Simulation summary

With PBEsol on HSE06 geometries, we obtain for La on Hf's site next to N on O's site in monoclinic HfO2 in P21/c (charge -1, spin 1/2, on the O site with 4 Hf at a mean 2.20 Å, about C1 symmetry, nucleus: Hf with 6 O at 2.05 to 2.24 Å and 1 N at 2.24 Å, 2.24 Å from the atom with the most spin) (remark: this charge is never the stable one) a N↑ − N↓ in the atom's Voronoi cell of -0.003 electrons.
With r2SCAN on HSE06 geometries, we obtain for carbon-site fluorine neighboring silicon-site beryllium (FC–BeSi) in 4H-silicon carbide (4H polytype, charge 0, spin 1/2, on the hexagonal site of Si and the quasi-cubic site of C, about C1 symmetry, nucleus: Si with 3 C at 1.83 to 1.85 Å and 1 F at 1.85 Å, 3.45 Å from the atom with the most spin) (remark: this charge is never the stable one) a N↑ − N↓ in the atom's Voronoi cell of 0.036 electrons.
Calculations on a substitutional yttrium impurity (YC) in diamond (carbon) (charge 0, spin 1/2, about Cs symmetry, nucleus: C with 4 C at 1.49 to 1.59 Å and 1 Y at 2.43 Å, 1.49 Å from the atom with the most spin, mean of 2 alike) with r2SCAN on HSE06 geometries yield a N↑ − N↓ in the atom's Voronoi cell of -0.001 electrons.
With r2SCAN on HSE06 geometries, we obtain for oxygen-site fluorine neighboring oxygen-site fluorine (FO–FO) in corundum (alumina) (charge -1, spin 1/2, about C1 symmetry, nucleus: F with 3 Al at 1.83 to 2.11 Å and 1 F at 2.06 Å, part of the defect, 3.01 Å from the atom with the most spin) (remark: this charge is never the stable one) a N↑ − N↓ in the atom's Voronoi cell of 0.000 electrons.
With HSE06, we obtain for C on N's site next to Zr on Al's site in wurtzite AlN in P63mc (charge -1, spin 1/2, about Cs symmetry, nucleus: C with 3 Al at 1.89 to 1.91 Å and 1 Zr at 2.14 Å, part of the defect, 2.14 Å from the atom with the most spin) a N↑ − N↓ in the atom's Voronoi cell of 0.025 electrons and a s-projected spin magnetization within the atom's PAW sphere of -0.001 electrons.
Calculations on zirconium-site silicon neighboring zirconium-site hafnium (SiZr–HfZr) in monoclinic zirconia (charge -1, spin 1/2, about C1 symmetry, nucleus: Si with 3 O at 1.66 to 1.69 Å, part of the defect and with the most spin) with PBEsol on HSE06 geometries yield a N↑ − N↓ in the atom's Voronoi cell of 0.563 electrons.
Calculations on a lithium interstitial defect neighboring a substitutional zinc impurity (Li$_\text{i}$–Zn$_\text{Si}$) in diamond cubic silicon (charge 0, spin 1/2, about C1 symmetry, nucleus: Si with 3 Si at 2.33 to 2.37 Å, 1 Zn at 2.45 Å and 1 Li at 2.65 Å, 3.85 Å from the atom with the most spin) with r2SCAN on HSE06 geometries (remark: probably depends on the cell's size) yield a N↑ − N↓ in the atom's Voronoi cell of 0.083 electrons.
Calculations on gallium-site gold (AuGa) in zinc-blende gallium arsenide (charge 0, spin 1, about C3v symmetry, nucleus: Ga with 4 As at 2.45 to 2.47 Å, 3.99 Å from the atom with the most spin, mean of 6 alike) with DD-PBE0 on HSE06 geometries (remark: the ground state is unsure; sensitive to the k-mesh) yield a N↑ − N↓ in the atom's Voronoi cell of 0.019 electrons.
Calculations on antisite silicon on the hafnium sublattice neighboring silicon-site aluminum (SiHf–AlSi) in zircon-type hafnium silicate (charge 0, spin 1/2, about C1 symmetry, nucleus: O with 1 Si at 1.63 Å and 2 Hf at 2.13 to 2.24 Å, 4.92 Å from the atom with the most spin) with r2SCAN on HSE06 geometries (remark: a lower, rearranged state exists) yield a N↑ − N↓ in the atom's Voronoi cell of 0.022 electrons.
With HSE06, we obtain for a carbon-vacancy complex (VGe–CGe) in germanium-I (at the measured lattice, charge -2, spin 1, about Cs symmetry, nucleus: Ge with 4 Ge at 2.46 to 2.51 Å, 4.92 Å from the atom with the most spin, mean of 2 alike) a N↑ − N↓ in the atom's Voronoi cell of 0.019 electrons, a s-projected spin magnetization within the atom's PAW sphere of 0.002 electrons and a N$_{p}$↑ − N$_{p}$↓ in the atom's PAW sphere of 0.011 electrons.
Calculations on tin-site tantalum neighboring tin-site gallium (TaSn–GaSn) in tetragonal rutile tin dioxide (charge +1, spin 1/2, about Cs symmetry, nucleus: Sn with 6 O at 2.00 to 2.19 Å, 2.19 Å from the atom with the most spin) with PBEsol on HSE06 geometries yield a N↑ − N↓ in the atom's Voronoi cell of -0.005 electrons.
Calculations on hafnium-site tantalum neighboring oxygen-site nitrogen (TaHf–NO) in HZO in Pc, monoclinic (polar orthorhombic phase, Hf and Zr in alternate (001) planes, charge +1, spin 1/2, on the O site with 2 Hf and 1 Zr at a mean 2.11 Å, about C1 symmetry, nucleus: Ta with 1 N at 2.00 Å and 6 O at 2.01 to 2.17 Å, part of the defect, 2.0 Å from the atom with the most spin) with DD-PBE0 on HSE06 geometries (remark: this charge is never the stable one) yield a N↑ − N↓ in the atom's Voronoi cell of -0.011 electrons.
With PBEsol on HSE06 geometries, we obtain for titanium-site yttrium neighboring titanium-site yttrium (YTi–YTi) in anatase titanium dioxide in I4$_{1}$/amd, tetragonal (charge -1, spin 1/2, about C1 symmetry, nucleus: Y with 6 O at 2.09 to 2.37 Å, part of the defect, 2.37 Å from the atom with the most spin) a N↑ − N↓ in the atom's Voronoi cell of -0.001 electrons.
Calculations on silicon-site iridium (IrSi) in low quartz (silica) (charge -1, spin 1, about C2 symmetry, nucleus: Si with 4 O at 1.60 to 1.62 Å, 3.03 Å from the atom with the most spin, mean of 2 alike) with HSE06 yield a N↑ − N↓ in the atom's Voronoi cell of 0.002 electrons, a s-projected spin magnetization within the atom's PAW sphere of -0.001 electrons and a N$_{d}$↑ − N$_{d}$↓ in the atom's PAW sphere of 0.002 electrons.
Calculations on O on P's site next to interstitial H in zinc-blende InP in F-43m (charge +1, spin 1/2, about C3v symmetry, nucleus: In with 1 H at 2.42 Å and 3 P at 2.54 Å, 2.42 Å from the atom with the most spin) with PBEsol on HSE06 geometries (remark: this charge is never the stable one) yield a N↑ − N↓ in the atom's Voronoi cell of 0.193 electrons.
With HSE06, we obtain for silicon-site silver (AgSi) in β-silicon nitride (charge 0, spin 3/2, about Cs symmetry, nucleus: Si with 4 N at 1.71 to 1.74 Å, 4.13 Å from the atom with the most spin, mean of 2 alike) a N↑ − N↓ in the atom's Voronoi cell of 0.006 electrons, a s-projected spin magnetization within the atom's PAW sphere of -0.002 electrons, a N$_{p}$↑ − N$_{p}$↓ in the atom's PAW sphere of -0.002 electrons and a N$_{d}$↑ − N$_{d}$↓ in the atom's PAW sphere of 0.007 electrons.
Calculations on silicon-site chromium (CrSi) in zinc-blende SiGe (an ordered alloy, charge -1, spin 3/2, about C3v symmetry, nucleus: Si with 4 Ge at 2.37 to 2.41 Å, 3.87 Å from the atom with the most spin, mean of 3 alike) with PBEsol on HSE06 geometries (remark: may be spin-contaminated) yield a N↑ − N↓ in the atom's Voronoi cell of -0.001 electrons.
With DD-PBE0 on HSE06 geometries, we obtain for a hydrogen interstitial defect neighboring a hydrogen interstitial defect (H$_\text{i}$–H$_\text{i}$) in tetragonal zirconium silicate in I4$_{1}$/amd, tetragonal (charge +1, spin 1/2, about C1 symmetry, nucleus: Zr with 8 O at 2.16 to 2.49 Å, with the most spin) (remark: this charge is never the stable one) a N↑ − N↓ in the atom's Voronoi cell of 0.725 electrons.
With HSE06, we obtain for an oxygen vacancy defect neighboring oxygen-site nitrogen (VO–NO) in A-lanthanum oxide (charge 0, spin 1/2, on the O site with 6 La at a mean 2.73 Å and the O site with 4 La at a mean 2.39 Å, about Cs symmetry, nucleus: La with 6 O at 2.30 to 2.71 Å, 3.91 Å from the atom with the most spin, mean of 2 alike) a N↑ − N↓ in the atom's Voronoi cell of 0.130 electrons, a s-projected spin magnetization within the atom's PAW sphere of 0.003 electrons, a N$_{p}$↑ − N$_{p}$↓ in the atom's PAW sphere of 0.010 electrons, a N$_{d}$↑ − N$_{d}$↓ in the atom's PAW sphere of 0.016 electrons and a N$_{f}$↑ − N$_{f}$↓ in the atom's PAW sphere of 0.005 electrons.
Calculations on magnesium-site zirconium (ZrMg) in B1 magnesium oxide (charge 0, spin 1, about D4h symmetry, nucleus: Zr with 6 O at 2.21 to 2.28 Å, part of the defect and with the most spin) with r2SCAN on HSE06 geometries yield a N↑ − N↓ in the atom's Voronoi cell of 1.308 electrons.